Simulation summary

Within PBEsol on HSE06 geometries, Li_Ga-V_O in β-Ga2O3 (charge -1, spin 1/2, on the O site with 3 Ga at a mean 1.91 Å and the Ga site with 6 O at a mean 2.00 Å, about C1 symmetry, nucleus: Ga with 3 O at 1.85 to 1.90 Å, with the most spin) (remark: this charge is never the stable one) is found to have a ⁶⁹Ga quadrupolar coupling constant C_Q of -13.8 MHz and a Voronoi atomic spin population ρ of 0.459 electrons.
A Rh_Ga center in GaN (charge +1, spin 1/2, about C1 symmetry, nucleus: Ga with 4 N at 1.94 to 1.99 Å, 3.24 Å from the atom with the most spin) was studied in DD-PBE0 on HSE06 geometries, where its ⁶⁹Ga quadrupolar coupling constant C_Q equals 12.4 MHz and its Voronoi atomic spin population ρ equals 0.004 electrons.
Ga on In's site next to Mo on In's site in bixbyite In2O3 [Ia-3] (charge +2, spin 1/2, on the In site with 6 O at a mean 2.19 Å and the In site with 6 O at a mean 2.19 Å, about C1 symmetry, nucleus: Ga with 5 O at 1.89 to 2.10 Å, part of the defect, 3.51 Å from the atom with the most spin) was studied in r²SCAN on HSE06 geometries, where its ⁶⁹Ga quadrupolar coupling constant C_Q equals 6.96 MHz and its Voronoi atomic spin population ρ equals 0.002 electrons.